DFT results

crystal	case	method	remark	adsorption energy (negative if bound) [eV]
WF6 adsorbed on bare rutile SnO2(110)	coverage 0.78 per nm², intact	RPBE-D3//r2SCAN+rVV10	not checked against measurements; partly dissociated, with a bond stretched by over 18%; depends on the slab's thickness	-0.78
CH$_{3}$ adsorbate on the clean (0001) surface of ruthenium	coverage 0.99 × 10¹⁴ cm⁻², molecular state	vdW-DF2	the same calculation in r2SCAN+rVV10 missed its lab check	-1.64
CO/a-HfO$_{2}$ with 6.7 surface OH groups per nm²	coverage 0.84 × 10¹⁴ cm⁻², molecular state	rev-vdW-DF2//r2SCAN+rVV10	not checked against measurements; one small patch, and a learned potential made the glass	-0.40
H2 adsorbed on bare cubic TaN(100), distorted	coverage 0.65 per nm², intact	vdW-DF2	the same calculation in r2SCAN+rVV10 missed its lab check; the thin slab distorts; the surface is metastable, as it has a lower form	-0.05